{"compound": "zinc blende InN", "method": "WC", "remark": "doubtful: it includes the strain energy of another functional's geometry", "energy difference ΔE with respect to the wurtzite phase [meV atom⁻¹]": 10.47}
{"compound": "rock-salt GaN", "space_group": "Fm-3m", "method": "PBEsol", "remark": "doubtful: it includes the strain energy of another functional's geometry", "energy difference ΔE with respect to the wurtzite phase [meV atom⁻¹]": 436.0}
{"compound": "aluminum nitride (AlN)", "space_group": "Fm-3m, #225", "method": "PBE+D3(BJ)", "remark": "doubtful: it includes the strain energy of another functional's geometry", "energy difference ΔE with respect to the wurtzite phase [meV atom⁻¹]": 107.1}
{"compound": "rock salt BP", "method": "rSCAN", "remark": "doubtful: it includes the strain energy of another functional's geometry", "energy difference ΔE with respect to the wurtzite phase [meV atom⁻¹]": 1193}
{"compound": "magnesium oxide (MgO)", "space_group": "Fm-3m, #225", "method": "r²SCAN", "energy difference ΔE with respect to the wurtzite phase [meV atom⁻¹]": -114.1}